Calculated properties

[r²SCAN] gallium arsenide, Ag atom occupying a Ga lattice site, charge -2 (remark: such values missed their lab check; one k-point can split like atoms by about 0.3 eV): initial-state As 3d core-level binding-energy shift relative to the perfect crystal, averaged over 4 atoms 2.5 Å from the defect center = -0.99 eV
[r²SCAN] amorphous In-Ga oxide (In:Ga = 2:1), O atom (bonded to 3 In and 1 Ga; 3.59 Å from the defect) at interstitial H (charge +1; as a hydroxyl; nearest metals In at 2.3 Å, Ga at 2.4 Å, Ga at 2.7 Å, In at 3.0 Å and In at 3.2 Å) (remark: not checked against measurements; a learned potential made the glass; without the cell's charged background, about 0.2 eV higher per unit of positive charge; with the core hole its sign may differ): initial-state O 1s binding energy relative to the average for oxygen in the defect-free film = 0.49 eV, initial-state O 1s core-level shift (CLS) from the same atom's binding energy in the pristine structure = 0.17 eV
[r²SCAN+rVV10] free-standing (110) slab of tetragonal (P42/nmc) ZrO2 with 6 cation layers, indexed on a 3.6 × 3.6 × 5.2 Å cell, with 1 HCl taken up on each face per 26 Å² cell (remark: not checked against measurements; it may have no barrier to the lower form; sensitive to the arrangement of H; only metastable): mean bond distance from Cl to its 2 nearest-neighbor cations at the surface where the vacuum level is lower = 2.73 Å, mean Bader charge on Cl atoms coordinated by 2 cations on the lower-vacuum-level face = -0.70 e, mean bond distance from O to its 2 nearest-neighbor cations at the surface where the vacuum level is lower = 1.98 Å, mean Bader charge on O atoms coordinated by 2 cations on the lower-vacuum-level face = -1.20 e, mean bond distance from O to its 4 nearest-neighbor cations at the surface where the vacuum level is lower = 2.22 Å, mean Bader charge on O atoms coordinated by 4 cations on the lower-vacuum-level face = -1.37 e
[RPBE//rev-vdW-DF2] SiH2I2* decomposition to SiH2I* + I* over Co/Si-terminated CoSi(100) with 13.7 atoms/nm² of predeposited silicon, 1.17 nm² cell (remark: not checked against measurements): energy change of the surface reaction, each species adsorbed on its own = -1.54 eV
[detailed balance with unit sticking on RPBE//rev-vdW-DF2] CH2CCH2 adsorbed on the Al-terminated NiAl(100) surface (remark: the same calculation in rev-vdW-DF2 missed its lab check on binding energies): log10 of the desorption rate constant in s⁻¹ at 200 °C = -3.4, log10 of the desorption rate constant in s⁻¹ at 300 °C = 0.2, log10 of the desorption rate constant in s⁻¹ at 400 °C = 2.8
[r²SCAN+rVV10] adsorbate-free rutile-type SnO2(110), top Sn atom (originally bonded to 5 O) carrying 3 Me2amd (the surface has 3 H on its O atoms; Me2amd = N,N'-dimethylacetamidinate), 1.29 nm² cell (remark: a state may be metastable; sensitive to the slab's thickness): Bader charge of the Sn atom = 2.39 e, total Bader charge on the ligands = -1.47 e, Δz(Sn), outward positive = 3.52 Å, minimum Sn-surface bond length = 2.01 Å, remaining surface coordination of the Sn atom, ligands excluded = 1
[HSE06 on r²SCAN geometries] amorphous In-Ga oxide (In:Ga = 1:1), O atom (bonded to 1 In and 2 Ga; 3.66 Å from the defect) at an O vacancy (charge 0; the missing O was bonded to 1 In and 2 Ga; nearest metals In at 1.5 Å, Ga at 1.8 Å, Ga at 2.5 Å, Ga at 3.0 Å and Ga at 3.6 Å) (remark: such values missed their lab check; a learned potential made the glass): oxygen-17 quadrupolar coupling C_Q = 5.29 MHz
[r²SCAN] gallium nitride, S atom occupying a N lattice site adjacent to a Cd atom occupying a Ga lattice site, in its lowest form at each charge (remark: not checked against measurements): algebraically smallest eigenvalue of P_ij, the elastic dipole tensor, in the 0 charge state (positive if the crystal expands) = 21.9 eV, intermediate principal elastic dipole component, charge 0 (sign convention: positive = expansive) = 25.7 eV, largest eigenvalue of the defect force-dipole tensor at charge 0 (positive when the defect expands the lattice) = 25.9 eV
[r²SCAN+rVV10] polar Pca2_1 Hf0.5Zr0.5O2(001) slab between the V faces of two VN(111) electrodes shorted together, 8 cation planes thick, ordered alloy, rock-salt VN strained to fit the film, abrupt single-domain model, polarization counted from cubic fluorite, polarized from bottom to top, with one O moved from the film's outermost layer into the electrode at the bottom interface, one per 79 Å², neutral cell, planes counted from the interface that the polarization points away from (remark: not checked against measurements; an electrode reconstructed; the defect may be spread over several sites): layer-projected DOS at the Fermi energy, cation layer 7 = 0.0084 per eV per cation, layer-projected DOS at the Fermi energy, cation layer 8 = 0.15 per eV per cation
[ωB97M-V/SMD//B3LYP-D4] H3PO4-assisted hydrolysis of the Si–O bond in the SiGe cluster model SiH2(GeH3)-OH in aqueous solution, 3 further explicit waters, etchant at 1 mol/L, associative path (remark: this method missed its lab check): overall free-energy barrier ΔG‡ (25 °C, largest climb from the reactants or any earlier minimum) = 59.1 kJ mol⁻¹, log10 k (Eyring, per bond, k in s⁻¹, 25 °C, 1 M etchant) = 2.4, log10 k_Eyring (second order, per bond, k in L mol⁻¹ s⁻¹, dilute limit, 25 °C) = 2.4
[ωB97M-V//ωB97X-D3(BJ)] gaseous As(NH2)(OtBu)2, name: aminobis(tert-butoxy)arsine (remark: not checked against measurements): vertical ionization energy = 8.77 eV, first adiabatic ionization energy = 8.16 eV
[GGA-PBEsol] amorphous HfO2 surface carrying 6.7 × 10¹⁴ OH/cm², band of the Hf-Cl stretch of Cl bonded to Hf (one mode per cell) at the reacting site after the step O-H* + O-HfCl3* → (O)2HfCl2* + HCl (earlier: HfCl4 binds at O-H and loses Cl as HCl), 1.2 nm² cell (remark: one small patch, and a learned potential made the glass; the product may have lower forms): average bond length for the stretching mode = 2.420 Å
[RPBE on rescaled rev-vdW-DF2 geometries] inward diffusion of O at the Mo/Si-terminated tetragonal MoSi2(110) surface, the most weakly bound atom of an adsorbed layer of 5.6 O atoms/nm² (3 per cell), with the others left on the surface, from its most stable site up to 2.15 Å deep to that 2.15 to 4.3 Å deep (remark: not checked against measurements; metastable, as a structure with another adatom moved lies lower): overall activation energy (no ZPE) = 2.74 eV
[rev-vdW-DF2] HCO on the DMBD-covered Ru(0001) surface (1.3 DMBD nm⁻²), 1.59 nm² cell, dmbd: 2,3-dimethylbutadiene (remark: an adsorbed state may be short-lived): closest C(ads)–Ru(surf) contact = 2.11 Å, closest O(ads)–Ru(surf) contact = 2.06 Å, intra-adsorbate C–H bond length = 1.11 Å, intra-adsorbate C–O bond length = 1.32 Å
[HSE] β-silicon nitride (P6_3/m), Os atom occupying a Si lattice site, charge -1, spin 1/2, about Cs symmetry, nucleus: N with 2 Si at 1.66 to 1.68 Å and 1 Os at 2.01 Å, 2.01 Å from the atom with the most spin, mean of 2 alike: ¹⁴N A-tensor eigenvalue of smallest magnitude = -1.00 MHz, intermediate-magnitude principal value of the ¹⁴N hyperfine tensor = -2.44 MHz, largest-magnitude principal component of the nitrogen-14 hyperfine interaction = 8.08 MHz, core contribution to A_iso(¹⁴N) = -2.29 MHz
[HSE06 on r²SCAN+rVV10 geometries] Ca-doped antipolar orthorhombic Pbca HfO2 with 6.25% Ca on the cation sites and 3.12% charge-compensating O vacancies on the O sites, clamped to the polar phase's (001) plane at +2% biaxial strain, in its own lowest orientation, one quasi-random Hf30Ca2O62 cell (remark: not checked against measurements): energy relative to the polar o-phase (Pca2_1) film = -23.0 meV per formula unit
[r²SCAN+rVV10] a-SiO2 surface at a coverage of 4.1 F nm⁻², etch step (*O)2SiF2 + HF(g) + NH3(g) → (*O)SiF3 + *OH + NH3(g) (HF breaking the Si-O back bond, with NH3 as the proton's relay; once the site has reacted with 1 HF), at the Si that starts bonded to F at 1.56, F at 1.57, O at 1.60 and O at 1.60 Å, whose 1.60 Å bond breaks, 1.45 nm² cell (remark: not checked against measurements; one patch of a glass that a learned potential made; one site of one small amorphous model; the surface is metastable, as it has a lower form): coadsorption energy E_coads of both reactant molecules (negative = bound) = -1.32 eV, overall reaction energy (isolated reactants to isolated products) = -0.73 eV, ΔE (separated reactants → adsorbed products) = -1.40 eV, desorption energy of the gas-phase product = 0.67 eV
[r²SCAN+rVV10] bare AlN(10-10) slab, etch step SF6(g) → 3 F (each on 1 Al) + SF3 (on 1 N) (SF6 breaking its S-F bond), 0.93 nm² cell: zero-point vibrational energy (ZPVE) correction to the barrier height from the adsorbed state = -0.10 eV, ΔE_ZPE of the transition state vs. separated reactants = -0.09 eV, zero-point contribution to the adsorption energy of the reactant = 0 eV, ZPE correction to ΔE_rxn (product relative to separated reactants) = -0.12 eV
[r²SCAN] C vacancy near the SiO2/4H-SiC interface on the polar faces (model 3), 0.7 Å into the 4H-SiC from interface 2, the C face, (000-1), of 4H-SiC against SiO2, at a site bonded to 4 Si (remark: one site in one model; the defect moves or rebonds away from this site; includes a wider rearrangement of the stack; not converged with the cell's size; the same calculation in HSE06 missed its lab check): thermodynamic charge-state transition energy (+2/0) measured from the valence band top of 4H-SiC = 0.58 eV
[r²SCAN] ruthenium monosilicide (Pm-3m), vacancy-mediated migration of K, on Si's site, paired with a vacancy of Si (remark: this method missed its lab check; may not be converged with the cell's size): activation energy for diffusion with a frozen-in vacancy concentration = 2.06 eV
[ωB97M-V//ωB97X-D3(BJ)] gas-phase protolysis Pt(MeCp)(CH3)(OH)2 + H2O → Pt(MeCp)(OH)3 + CH4: Eckart tunnelling correction κ for the highest-energy TS at 100 °C = 4, Eckart tunnelling correction κ for the highest-energy TS at 200 °C = 2.2, Eckart tunnelling correction κ for the highest-energy TS at 300 °C = 1.7, Eckart tunnelling correction κ for the highest-energy TS at 400 °C = 1.4
[r²SCAN+rVV10] one Cl2 molecule on an unsupported monolayer of h-BN perforated by an 16-atom pore with the four-ring pyrene geometry and 10 singly H-capped rim atoms, the relaxed defect's two sides differ, and one is called the upper (remark: r2SCAN+rVV10 missed its lab check on the few such cases measured; the molecule can also react with the sheet): adsorption energy (in its physisorption well on the way in from above, negative if bound) = -0.284 eV
[r²SCAN with a full core hole] underdense amorphous InGaZnO4 of density 5.24 g/cm³, O atom (neighbours Ga at 1.89 Å (which has 5 O), In at 2.16 Å (5 O), In at 2.26 Å (5 O), In at 2.26 Å (6 O)), defect-free, quenched sample 6, 1 eV broadening, energy scale calibrated to ZnO's measured peak (remark: such values missed their lab check; a learned potential made the glass): O K-edge absorption onset at a cross section of 0.25 Mb = 532.08 eV, centre of gravity of the oxygen K-edge X-ray absorption spectrum over 528–548 eV = 538.34 eV, O K-edge NEXAFS peak position (1st of 2) = 534.5 eV, O K-edge absorption peak energy (2nd of 2 peaks) = 537.0 eV
[r²SCAN+rVV10] polar Pca2_1 ZrO2(001) slab between the (110) faces of two platinum electrodes shorted together, 8 cation planes thick, fcc Pt strained to fit the film, abrupt single-domain model, polarization counted from cubic fluorite, polarized from bottom to top, with one O moved from the film's outermost layer into the electrode at the top interface, one per 80 Å², neutral cell, planes counted from the interface that the polarization points away from (remark: not checked against measurements; the electrode is strained by up to 5.3%; an electrode reconstructed; the defect may be spread over several sites): layer-projected DOS at the Fermi energy, cation layer 7 = 0.0031 per eV per cation, layer-projected DOS at the Fermi energy, cation layer 8 = 0.039 per eV per cation